Simulation summary

Ga2Mg5Ba (Immm), (010) face by r²SCAN (remark: on (010), next to Ba and Ga) => dissociative adsorption barrier of gas-phase H2 (r2SCAN) 0.481 eV, r2SCAN dissociative adsorption energy of H2 (adjacent fragments) -0.16 eV, TS energy for H2 bond scission calculated with the r2SCAN meta-GGA 0.48 eV
HgPbAg2Te3S (Cm), (010) face by r²SCAN (remark: on (010), next to Ag and S) => dissociative adsorption barrier of gas-phase H2 (r2SCAN) 1.22 eV, TS energy for H2 bond scission calculated with the r2SCAN meta-GGA 1.22 eV
CuZrSi (Pnma), (210) face by r²SCAN (remark: on (210)) => dissociative adsorption barrier of gas-phase H2 (r2SCAN) 0 eV
Rh3YC (Pm-3m), (100) face by the study of a molecule's splitting in DFT (r²SCAN, on a path from the gas that only a learned potential relaxed) (remark: on the YRh side of (100)) => dissociative adsorption barrier of gas-phase H2 (r2SCAN) 0 eV
TlZr2C MAX phase, (0001) face by r²SCAN (remark: on the Zr side of (0001), nearest to Zr) => dissociative adsorption barrier of gas-phase H2 (r2SCAN) 0.12 eV, TS energy for H2 bond scission calculated with the r2SCAN meta-GGA 0.12 eV
TiGeSi (Cmcm), (010) face by r²SCAN (remark: on (010), next to Ge and Ti) => dissociative adsorption barrier of gas-phase H2 (r2SCAN) 0.849 eV, r2SCAN dissociative adsorption energy of H2 (adjacent fragments) 0.70 eV, TS energy for H2 bond scission calculated with the r2SCAN meta-GGA 0.85 eV
ZnHg2S3 (Cmc21), (100) face by r²SCAN (remark: on (100), nearest to Hg and S) => dissociative adsorption barrier of gas-phase H2 (r2SCAN) 1.143 eV, r2SCAN dissociative adsorption energy of H2 (adjacent fragments) 0.28 eV, TS energy for H2 bond scission calculated with the r2SCAN meta-GGA 1.14 eV
chalcopyrite MgSiAs2 (I-42d), (102) surface by r²SCAN (remark: on (102), nearest to As and Si) => dissociative adsorption barrier of gas-phase H2 (r2SCAN) 0.453 eV, Ea(H2* dissociation, r2SCAN) 0.56 eV, TS energy for H2 bond scission calculated with the r2SCAN meta-GGA 0.45 eV
ZnCd3S4 (I-42m), (102) face by r²SCAN (remark: on (102), nearest to Cd and S) => dissociative adsorption barrier of gas-phase H2 (r2SCAN) 1.05 eV, Ea(H2* dissociation, r2SCAN) 1.12 eV, TS energy for H2 bond scission calculated with the r2SCAN meta-GGA 1.05 eV, r2SCAN dissociative adsorption energy of H2 (adjacent fragments) 0.78 eV
Ti6N (P-31m), (2-1-11) face by the study of a molecule's splitting in DFT (r²SCAN, on a path from the gas that only a learned potential relaxed) (remark: on (2−1−11)) => dissociative adsorption barrier of gas-phase H2 (r2SCAN) 0 eV
Zr4CN (Imma), (110) surface by r²SCAN (remark: on (110), with the saddle 0.11 eV below the gas) => dissociative adsorption barrier of gas-phase H2 (r2SCAN) 0 eV
In2ZnAg2S5 (C2221), (130) face by r²SCAN (remark: on (130), next to In and S) => dissociative adsorption barrier of gas-phase H2 (r2SCAN) 0.72 eV, Ea(H2* dissociation, r2SCAN) 0.80 eV, TS energy for H2 bond scission calculated with the r2SCAN meta-GGA 0.72 eV, r2SCAN dissociative adsorption energy of H2 (adjacent fragments) 0.07 eV